Computed values

Q: What does transition-state theory on r²SCAN+rVV10 give for the reaction O-H* + MoCl5 → O-MoCl4* + HCl at a full inhibitor layer of methanesulfonic acid (bound by MeSO3H + OH* → CH3SO3* + H2O; 3.4 per nm²), less one molecule per cell, on a-SiO2 slab with 4.1 surface OH per nm² (1.45 nm² cell, gas at 10 Pa) (remark: not checked against measurements; an unconfirmed saddle; one patch of a glass that a learned potential made; the separated products may be too high; the slab has a lower form; with estimated vibrations)?
A: The log10 of the net rate per site in s⁻¹, ignoring competing reactions (250 °C) is -9.5, the log10 of the net rate per site in s⁻¹, ignoring competing reactions (400 °C) is -7.6 and the log10 of the net rate per site in s⁻¹, ignoring competing reactions (550 °C) is -6.4.

Task: estimate the transition-state theory on r²SCAN+rVV10 result for the reaction [C5H7O2]* + HfCp2Cl2 → Cl* + [C5H7O2]Hf(C5H5)2Cl (HfCp2Cl2 = dichlorobis(cyclopentadienyl)hafnium) at a full inhibitor layer of acetylacetone (enol) (bound by Hacac + NH2* → C5H7O2* + NH3; 3.4 per nm²) on amorphous Si3N4, surface groups: 4.3 NH2/nm² + 4.3 NH/nm² (1.16 nm² cell, gas at 10 Pa) (remark: not checked against measurements; from a constrained structure, not a true saddle; its edge-sharing tetrahedra may be unusually reactive; one patch of a glass that a learned potential made; the final products' energy is unknown; the slab has a lower form; with estimated vibrations).
Answer: log10 of the net rate per site in s⁻¹, ignoring competing reactions (150 °C) -62.9, log10 of the net rate per site in s⁻¹, ignoring competing reactions (250 °C) -51.3 and log10 of the net rate per site in s⁻¹, ignoring competing reactions (350 °C) -43.5